Calculated properties

- ordered GaSe0.5S0.5 (Cm): HISS (remark: doubtful: it includes the strain energy of another functional's geometry) energy of mixing from GaSe and GaS in the R3m structure 5.201 meV/atom
- ordered GaSe0.75S0.25 (Cm): HISS (remark: doubtful: it includes the strain energy of another functional's geometry) energy of mixing from GaSe and GaS in the R3m structure 5.851 meV/atom